We ran DFT (PBEsol) on Fe$_{2}$BiSbO$_{8}$ [Immm] (remark: not the ground state) and found that its magnetic moment is 0.40 Bohr magnetons per atom.

When Pd2Cu2Sn [I4mm] is calculated with DFT (PBEsol), the computed E$_{gap}$ is 0.00 eV.

When Zr$_{3}$N$_{2}$ [R$\bar{3}$m] (+2.4% uniaxial strain parallel to [1$\bar{1}$00]) is calculated with hybrid DFT (HSE06), the lowest optical phonon frequency at Γ (imaginary shown as negative) is 103.0 cm^-1.

We ran hybrid DFT (HSE06) on Hg4SSeTe2 [R-3m] (at 1.5 GPa) and found that its computed E$_{gap}$ is 0.00 eV.